First-principles data

Experiment gives PbTiO3 (P4mm) a thermal conductivity of 2 W/(m K) (single crystal). Within DFT-PBEsol, tetragonal lead titanium oxide (P4mm) (temperature: 300) is found to have a phonon thermal conductivity κ$_{ph}$ in the best heat-conducting direction at 300 K (Boltzmann transport, PBEsol functional) of 5.50 W m⁻¹ K⁻¹, an average lattice thermal conductivity of the isotopically pure crystal at 300 K (BTE, PBEsol) of 4.76 W m⁻¹ K⁻¹, a four-phonon scattering fraction for heat-carrying phonons at 300 K (BTE, PBEsol) of 17.5 %, a thermal-conductivity-weighted median phonon mean free path Λ$_{50}$ at 300 K (Boltzmann transport, PBEsol) of 12.4 nm, a lattice thermal conductivity along the a axis at 300 K from the Boltzmann transport equation with the PBEsol functional of 5.50 W m⁻¹ K⁻¹ and a PBEsol phonon thermal conductivity in the b direction at 300 K from Boltzmann transport theory of 5.50 W m⁻¹ K⁻¹. bismuth orthoniobate (Pnna) (temperature: 300) was studied in DFT-PBEsol, where its phonon thermal conductivity κ$_{ph}$ in the best heat-conducting direction at 300 K (Boltzmann transport, PBEsol functional) equals 2.90 W m⁻¹ K⁻¹, its average lattice thermal conductivity of the isotopically pure crystal at 300 K (BTE, PBEsol) equals 2.38 W m⁻¹ K⁻¹, its four-phonon scattering fraction for heat-carrying phonons at 300 K (BTE, PBEsol) equals 12.6 %, its thermal-conductivity-weighted median phonon mean free path Λ$_{50}$ at 300 K (Boltzmann transport, PBEsol) equals 5.7 nm, its lattice thermal conductivity along the a axis at 300 K from the Boltzmann transport equation with the PBEsol functional equals 2.90 W m⁻¹ K⁻¹ and its PBEsol phonon thermal conductivity in the b direction at 300 K from Boltzmann transport theory equals 2.21 W m⁻¹ K⁻¹. Within DFT-PBEsol, Al$_{6}$Ba$_{5}$O$_{14}$ (Cmc2$_{1}$) (temperature: 300) is found to have a phonon thermal conductivity κ$_{ph}$ in the best heat-conducting direction at 300 K (Boltzmann transport, PBEsol functional) of 2.94 W m⁻¹ K⁻¹, an average lattice thermal conductivity of the isotopically pure crystal at 300 K (BTE, PBEsol) of 2.54 W m⁻¹ K⁻¹, a four-phonon scattering fraction for heat-carrying phonons at 300 K (BTE, PBEsol) of 6.5 %, a thermal-conductivity-weighted median phonon mean free path Λ$_{50}$ at 300 K (Boltzmann transport, PBEsol) of 44.4 nm, a lattice thermal conductivity along the a axis at 300 K from the Boltzmann transport equation with the PBEsol functional of 2.55 W m⁻¹ K⁻¹ and a PBEsol phonon thermal conductivity in the b direction at 300 K from Boltzmann transport theory of 2.94 W m⁻¹ K⁻¹. Cd$_{3}$Te$_{2}$Se (Cc) (temperature: 300) was studied in DFT-PBEsol, where its phonon thermal conductivity κ$_{ph}$ in the best heat-conducting direction at 300 K (Boltzmann transport, PBEsol functional) equals 4.25 W m⁻¹ K⁻¹, its average lattice thermal conductivity of the isotopically pure crystal at 300 K (BTE, PBEsol) equals 4.09 W m⁻¹ K⁻¹, its four-phonon scattering fraction for heat-carrying phonons at 300 K (BTE, PBEsol) equals 27.6 %, its thermal-conductivity-weighted median phonon mean free path Λ$_{50}$ at 300 K (Boltzmann transport, PBEsol) equals 236.5 nm, its lattice thermal conductivity along the a axis at 300 K from the Boltzmann transport equation with the PBEsol functional equals 4.21 W m⁻¹ K⁻¹ and its PBEsol phonon thermal conductivity in the b direction at 300 K from Boltzmann transport theory equals 3.81 W m⁻¹ K⁻¹. Zn$_{2}$PI (I$\bar{4}$2d) (temperature: 300) was studied in DFT-PBEsol, where its phonon thermal conductivity κ$_{ph}$ in the best heat-conducting direction at 300 K (Boltzmann transport, PBEsol functional) equals 1.81 W m⁻¹ K⁻¹, its average lattice thermal conductivity of the isotopically pure crystal at 300 K (BTE, PBEsol) equals 1.71 W m⁻¹ K⁻¹, its four-phonon scattering fraction for heat-carrying phonons at 300 K (BTE, PBEsol) equals 21.7 %, its thermal-conductivity-weighted median phonon mean free path Λ$_{50}$ at 300 K (Boltzmann transport, PBEsol) equals 18.1 nm, its lattice thermal conductivity along the a axis at 300 K from the Boltzmann transport equation with the PBEsol functional equals 1.63 W m⁻¹ K⁻¹ and its PBEsol phonon thermal conductivity in the b direction at 300 K from Boltzmann transport theory equals 1.63 W m⁻¹ K⁻¹. Within DFT-PBEsol, HgMgTe$_{2}$ (I$\bar{4}$2d) (temperature: 300) is found to have a phonon thermal conductivity κ$_{ph}$ in the best heat-conducting direction at 300 K (Boltzmann transport, PBEsol functional) of 0.91 W m⁻¹ K⁻¹, an average lattice thermal conductivity of the isotopically pure crystal at 300 K (BTE, PBEsol) of 0.91 W m⁻¹ K⁻¹, a four-phonon scattering fraction for heat-carrying phonons at 300 K (BTE, PBEsol) of 32.6 %, a thermal-conductivity-weighted median phonon mean free path Λ$_{50}$ at 300 K (Boltzmann transport, PBEsol) of 51.8 nm, a lattice thermal conductivity along the a axis at 300 K from the Boltzmann transport equation with the PBEsol functional of 0.90 W m⁻¹ K⁻¹ and a PBEsol phonon thermal conductivity in the b direction at 300 K from Boltzmann transport theory of 0.90 W m⁻¹ K⁻¹. Hf3GeO8 (I-42m) (temperature: 300) was studied in DFT-PBEsol, where its phonon thermal conductivity κ$_{ph}$ in the best heat-conducting direction at 300 K (Boltzmann transport, PBEsol functional) equals 3.61 W m⁻¹ K⁻¹, its average lattice thermal conductivity of the isotopically pure crystal at 300 K (BTE, PBEsol) equals 3.31 W m⁻¹ K⁻¹, its four-phonon scattering fraction for heat-carrying phonons at 300 K (BTE, PBEsol) equals 12.5 %, its thermal-conductivity-weighted median phonon mean free path Λ$_{50}$ at 300 K (Boltzmann transport, PBEsol) equals 8.9 nm, its lattice thermal conductivity along the a axis at 300 K from the Boltzmann transport equation with the PBEsol functional equals 3.61 W m⁻¹ K⁻¹ and its PBEsol phonon thermal conductivity in the b direction at 300 K from Boltzmann transport theory equals 3.61 W m⁻¹ K⁻¹. SnCa$_{3}$Te$_{4}$ (P4/mmm) (temperature: 300) was studied in DFT-PBEsol, where its phonon thermal conductivity κ$_{ph}$ in the best heat-conducting direction at 300 K (Boltzmann transport, PBEsol functional) equals 5.75 W m⁻¹ K⁻¹, its average lattice thermal conductivity of the isotopically pure crystal at 300 K (BTE, PBEsol) equals 5.11 W m⁻¹ K⁻¹, its four-phonon scattering fraction for heat-carrying phonons at 300 K (BTE, PBEsol) equals 17.0 %, its thermal-conductivity-weighted median phonon mean free path Λ$_{50}$ at 300 K (Boltzmann transport, PBEsol) equals 21.1 nm, its lattice thermal conductivity along the a axis at 300 K from the Boltzmann transport equation with the PBEsol functional equals 5.75 W m⁻¹ K⁻¹ and its PBEsol phonon thermal conductivity in the b direction at 300 K from Boltzmann transport theory equals 5.75 W m⁻¹ K⁻¹. Within DFT-PBEsol, ZnBaCl$_{4}$ (Pbcn) (temperature: 300) is found to have a phonon thermal conductivity κ$_{ph}$ in the best heat-conducting direction at 300 K (Boltzmann transport, PBEsol functional) of 0.85 W m⁻¹ K⁻¹, an average lattice thermal conductivity of the isotopically pure crystal at 300 K (BTE, PBEsol) of 0.69 W m⁻¹ K⁻¹, a four-phonon scattering fraction for heat-carrying phonons at 300 K (BTE, PBEsol) of 20.0 %, a thermal-conductivity-weighted median phonon mean free path Λ$_{50}$ at 300 K (Boltzmann transport, PBEsol) of 13.5 nm, a lattice thermal conductivity along the a axis at 300 K from the Boltzmann transport equation with the PBEsol functional of 0.85 W m⁻¹ K⁻¹ and a PBEsol phonon thermal conductivity in the b direction at 300 K from Boltzmann transport theory of 0.65 W m⁻¹ K⁻¹. Zn$_{2}$HgTe$_{3}$ (Cc) (temperature: 300) was studied in DFT-PBEsol, where its phonon thermal conductivity κ$_{ph}$ in the best heat-conducting direction at 300 K (Boltzmann transport, PBEsol functional) equals 2.43 W m⁻¹ K⁻¹, its average lattice thermal conductivity of the isotopically pure crystal at 300 K (BTE, PBEsol) equals 2.25 W m⁻¹ K⁻¹, its four-phonon scattering fraction for heat-carrying phonons at 300 K (BTE, PBEsol) equals 23.2 %, its thermal-conductivity-weighted median phonon mean free path Λ$_{50}$ at 300 K (Boltzmann transport, PBEsol) equals 151.0 nm, its lattice thermal conductivity along the a axis at 300 K from the Boltzmann transport equation with the PBEsol functional equals 2.40 W m⁻¹ K⁻¹ and its PBEsol phonon thermal conductivity in the b direction at 300 K from Boltzmann transport theory equals 1.96 W m⁻¹ K⁻¹. GaBe$_{2}$CuTe$_{4}$ (I$\bar{4}$2m) (temperature: 300) was studied in DFT-PBEsol, where its phonon thermal conductivity κ$_{ph}$ in the best heat-conducting direction at 300 K (Boltzmann transport, PBEsol functional) equals 22.62 W m⁻¹ K⁻¹, its average lattice thermal conductivity of the isotopically pure crystal at 300 K (BTE, PBEsol) equals 22.74 W m⁻¹ K⁻¹, its four-phonon scattering fraction for heat-carrying phonons at 300 K (BTE, PBEsol) equals 13.0 %, its thermal-conductivity-weighted median phonon mean free path Λ$_{50}$ at 300 K (Boltzmann transport, PBEsol) equals 184.1 nm, its lattice thermal conductivity along the a axis at 300 K from the Boltzmann transport equation with the PBEsol functional equals 22.62 W m⁻¹ K⁻¹ and its PBEsol phonon thermal conductivity in the b direction at 300 K from Boltzmann transport theory equals 22.62 W m⁻¹ K⁻¹. Al$_{2}$MgGeN$_{4}$ (Pmn2$_{1}$) (temperature: 300) was studied in DFT-PBEsol, where its phonon thermal conductivity κ$_{ph}$ in the best heat-conducting direction at 300 K (Boltzmann transport, PBEsol functional) equals 81.22 W m⁻¹ K⁻¹, its average lattice thermal conductivity of the isotopically pure crystal at 300 K (BTE, PBEsol) equals 86.17 W m⁻¹ K⁻¹, its four-phonon scattering fraction for heat-carrying phonons at 300 K (BTE, PBEsol) equals 1.9 %, its thermal-conductivity-weighted median phonon mean free path Λ$_{50}$ at 300 K (Boltzmann transport, PBEsol) equals 312.3 nm, its lattice thermal conductivity along the a axis at 300 K from the Boltzmann transport equation with the PBEsol functional equals 81.22 W m⁻¹ K⁻¹ and its PBEsol phonon thermal conductivity in the b direction at 300 K from Boltzmann transport theory equals 74.39 W m⁻¹ K⁻¹.